First-principles data

* 2nd Si-N hydrolysis intermediate (Si nitride model cluster: Si(NH2)3-NH2, assisting species: HF, solvent: water), 3 further explicit waters, etchant at 1 mol/L, associative path; at this point: adduct: ωB97M-V/SMD//B3LYP-D4 bond order (Wiberg) of the Si–N linkage to the departing fragment 0.42, IAO-derived charge of the silicon center 1.71 e, intrinsic atomic orbital (IAO) charge of the departing nitrogen -0.76 e, Wiberg bond index of the newly formed Si–O bond 0.46
* yttrium-doped HfO2, monoclinic P21/c polymorph, 6.25% cation-site substitution, 1.56% of O sites vacant as compensation, in-plane lattice fixed to the polar phase's (001) plane at -1% biaxial strain, most stable orientation of this phase, one Hf30Y2O63 special quasirandom structure: PBEsol (remark: not checked against measurements) shortest axis of the pseudocubic unit cell 4.983 Å, median of the three pseudocubic lattice parameters 5.189 Å, length of the longest pseudocubic cell edge 5.320 Å
* Si(GeH3)3-H + HO2⁻ reaction (Si-H oxidation in water, cluster model of SiGe), 3 more waters included explicitly, 1 mol dm⁻³ etchant, oxidation proceeds stepwise: ωB97M-V/C-PCM//B3LYP-D4 (remark: this method missed its lab check; probably too high, as this functional overestimates saddles with a long O-O bond) Gibbs free energy of TS2 (H–O bond formation, Si–H and O–O bond cleavage) relative to the separated reactants at 25 °C 86.4 kJ/mol
* V_O in free-standing monolayer BiOCl: dielectric-dependent range-separated hybrid r2SCAN (remark: one charge is never the lowest in HSE06 (negative U); such values missed their lab check) (+2/+1) CTL above the VBM 3.16 eV, (+2/+1) CTL below the CBM 1.77 eV, vacuum-referenced (+2/+1) charge transition level -5.65 eV, (+1/0) CTL above the VBM 2.87 eV, (+1/0) CTL below the CBM 2.06 eV, vacuum-referenced (+1/0) charge transition level -5.93 eV
* Ir(211) surface reaction CpH_ads → Cp_ads + H_ads: rev-vdW-DF2 (remark: not checked against measurements) reaction energy for separately adsorbed reactants and products -0.30 eV
* CH3C(O)NCH2 adsorbed on Cu(111): rev-vdW-DF2 (remark: this method missed its lab check on binding energies) free energy of adsorption with harmonic vibrational contributions at 200 °C and 10 Pa 0.12 eV, free energy of adsorption with harmonic vibrational contributions at 300 °C and 10 Pa 0.41 eV, free energy of adsorption with harmonic vibrational contributions at 400 °C and 10 Pa 0.70 eV
* the reaction Co(acac)2(g) + 11 H2(g) → Co(s) + 2 CH3CHCH2(g) + 4 CH4(g) + 4 H2O(g), acac: acetylacetonate: optB88-vdW//rev-vdW-DF2 (remark: this method missed its lab check, putting depositions too far uphill) electronic energy change of the reaction, ΔE -5.36 eV, ΔG_rxn (200 °C, each gas at 1 bar) -3.65 eV, ΔG_rxn (300 °C, each gas at 1 bar) -3.62 eV, ΔG_rxn (400 °C, each gas at 1 bar) -3.55 eV
* trisilicon tetranitride (Si3N4), N primary knock-on atom (PKA), β-phase Si3N4, 46.9 eV primary knock-on atom from a site off the C_3 axes, 3-fold coordinated by Si, 182-atom simulation cell at 0 K, launched roughly 3° off the direction that compresses one of its bonds, 3° from head-on with a bonded neighbour, 90° to the c-axis, aimed to miss the Si atom 1.7 Å ahead by 0.1 Å, one run: PBEsol on r2SCAN geometries (remark: not checked against measurements) max. PE over trajectory frames (perfect lattice taken as zero) 32.75 eV